silicon(IV) oxide [P213] (uniaxial ε_[110] = +2.4%, ε⊥ = 0) was studied in BKS (force field), where its energy relative to the unstrained cell equals -1.262 meV/atom and its uniaxial stress, positive in tension equals 1.078 GPa.
cubic perovskite strontium titanium trioxide (uniaxial strain ε = +2.4% along [110]) was studied in rigid-ion Morse (force field), where its energy relative to the unstrained cell equals 5.229 meV/atom and its uniaxial stress, positive in tension equals 5.700 GPa.
Ga8Se7S [P3m1] (biaxially strained by -3.6% in the (0001) plane) was studied in PBE+D3(BJ) (remark: doubtful), where its energy relative to the unstrained cell equals 24.84 meV/atom.
Cu2InAlO4 [P-3m1] (+3.6% uniaxial strain along [1-100]) was studied in MACE-MPA-0+D3(BJ) (machine-learned potential), where its energy relative to the unstrained cell equals 6.166 meV/atom and its uniaxial stress, positive in tension equals 4.601 GPa.
PbSi3C4 [P3m1] (uniaxial strain ε = -0.75% along [11-20]) was studied in AM05, where its energy relative to the unstrained cell equals 0.749 meV/atom and its uniaxial stress, positive in tension equals -2.621 GPa.
Within EAM (force field), α-zirconium [P63/mmc] (biaxially strained by -1.5% in the (10-10) plane) is found to have an energy relative to the unstrained cell of 4.995 meV/atom and a mean in-plane stress, positive in tension of -2.294 GPa.
RuNi [R-3m] (under biaxial strain of +1.5% in the (0001) plane, other dimensions fixed) was studied in PET-MAD-S 1.6 (machine-learned potential), where its energy relative to the unstrained cell equals 10.36 meV/atom and its mean in-plane stress, positive in tension equals 8.778 GPa.
Within PBE+D3(BJ), TaWS4 [Cm] (+3.6% uniaxial strain along [100], other dimensions held) is found to have an energy relative to the unstrained cell of 3.428 meV/atom and a uniaxial stress, positive in tension of 1.709 GPa.
Within DFT-PBE, GeCSi6 [Pm] (-4.5% biaxial strain in the (001) plane, other dimensions held) (remark: doubtful) is found to have an energy relative to the unstrained cell of 59.04 meV/atom.
Within GFN1-xTB (tight binding), SnGe [Imm2] (biaxially strained by +1% in the (010) plane) is found to have an energy relative to the unstrained cell of 1.333 meV/atom and a mean in-plane stress, positive in tension of 0.743 GPa.
MgZnO2 [R-3m] (biaxially strained by +0.75% in the (0001) plane) was studied in rigid-ion Morse (force field), where its energy relative to the unstrained cell equals 1.173 meV/atom and its mean in-plane stress, positive in tension equals 2.675 GPa.
K3Cl2Br [I4/mmm] (uniaxial strain ε = +3% along [110]) was studied in PET-OMAD-S (machine-learned potential), where its energy relative to the unstrained cell equals 2.920 meV/atom and its uniaxial stress, positive in tension equals 0.906 GPa.
Within PET-MAD-S 1.6 (machine-learned potential), theta-aluminum(III) oxide (biaxially strained by -2% in the (001) plane) is found to have an energy relative to the unstrained cell of 9.965 meV/atom and a mean in-plane stress, positive in tension of -8.684 GPa.
AgIn [R-3m] (+3% biaxial strain in the (0001) plane, other dimensions held) was studied in PET-MAD-S 1.6 (machine-learned potential), where its energy relative to the unstrained cell equals 11.62 meV/atom and its mean in-plane stress, positive in tension equals 2.905 GPa.
Within DFT-PBEsol, RbLaSn2O6 [P4/mmm] (biaxially strained by +1.5% in the (100) plane) is found to have an energy relative to the unstrained cell of 5.662 meV/atom and a mean in-plane stress, positive in tension of 4.575 GPa.
cubic perovskite barium zirconium oxide (uniaxial strain ε = -2.4% along [110]) was studied in rigid-ion Morse (force field), where its energy relative to the unstrained cell equals 6.523 meV/atom and its uniaxial stress, positive in tension equals -5.905 GPa.
Within DFT-PBEsol, anatase-type zirconium(IV) oxide (biaxially strained by -2% in the (110) plane) is found to have an energy relative to the unstrained cell of 6.366 meV/atom and a mean in-plane stress, positive in tension of -3.427 GPa.
Within PET-OMat-S (machine-learned potential), Fe2Co3Pt3 [P4mm] (uniaxial strain ε = +1% along [100]) is found to have an energy relative to the unstrained cell of 0.607 meV/atom and a uniaxial stress, positive in tension of 1.473 GPa.
AuSn8Sb [C222] (biaxially strained by +2.25% in the (001) plane) was studied in PET-OMAD-S (machine-learned potential), where its energy relative to the unstrained cell equals 4.311 meV/atom and its mean in-plane stress, positive in tension equals 1.090 GPa.
stannite Cu2ZnGeTe4 (uniaxial strain ε = -1.5% along [001]) was studied in PET-OMat-S (machine-learned potential), where its energy relative to the unstrained cell equals 0.761 meV/atom and its uniaxial stress, positive in tension equals -0.565 GPa.
Within DFT-PBEsol, In2NSb [Cm] (uniaxial strain ε = -3.6% along [100]) is found to have an energy relative to the unstrained cell of 8.341 meV/atom and a uniaxial stress, positive in tension of -2.926 GPa.
Li2TiO3 [Immm] (+1.12% shear strain between [001] and [100]) was studied in DFT-PBE, where its energy relative to the unstrained cell equals 0.089 meV/atom and its shear stress equals 0.334 GPa.
Within MACE-MPA-0 (machine-learned potential), inverse Heusler Ti2CoSi (biaxially strained by +2% in the (001) plane) is found to have an energy relative to the unstrained cell of 4.919 meV/atom and a mean in-plane stress, positive in tension of 2.938 GPa.
Within DFT-PBEsol, alpha-cristobalite GeO2 [P41212] (-0.8% biaxial strain in the (110) plane) is found to have an energy relative to the unstrained cell of 0.481 meV/atom and a mean in-plane stress, positive in tension of -0.317 GPa.
Within DFT-PBE, In4GaAlP6 [Pm] (uniaxial strain ε = -3% along [100]) is found to have an energy relative to the unstrained cell of 6.575 meV/atom and a uniaxial stress, positive in tension of -2.817 GPa.
Within rev-vdW-DF2, trigonal GST225 (uniaxial strain ε = -1% along [1-100]) is found to have an energy relative to the unstrained cell of 0.601 meV/atom and a uniaxial stress, positive in tension of -0.633 GPa.
Within GFN1-xTB (tight binding), SnSi4C5 [R3m] (biaxially strained by +1.5% in the (0001) plane) is found to have an energy relative to the unstrained cell of 7.825 meV/atom and a mean in-plane stress, positive in tension of 6.983 GPa.
Cd3SeTe2 [I-4m2] (+1.6% biaxial strain in the (001) plane) was studied in DFT-PBEsol, where its energy relative to the unstrained cell equals 1.878 meV/atom and its mean in-plane stress, positive in tension equals 0.630 GPa.
Within EAM (force field), W4Mo [C2/m] (biaxially strained by +0.8% in the (100) plane) is found to have an energy relative to the unstrained cell of 3.374 meV/atom and a mean in-plane stress, positive in tension of 4.216 GPa.
CsKHfF6 [P3m1] (biaxially strained by -1.2% in the (0001) plane) was studied in DFT-PBE, where its energy relative to the unstrained cell equals 0.743 meV/atom and its mean in-plane stress, positive in tension equals -0.541 GPa.
Within DFT-PBEsol, an ultrathin sheet of molybdenum(VI) sulfide (+1% in-plane biaxial strain) is found to have an energy relative to the unstrained cell of 0.596 meV/atom and a mean in-plane stress, positive in tension of 0.320 N/m.
Cs2Nb2I3Br3 [Amm2] (-1% biaxial strain in the (001) plane) was studied in DFT (LDA), where its energy relative to the unstrained cell equals 0.895 meV/atom and its mean in-plane stress, positive in tension equals -0.455 GPa.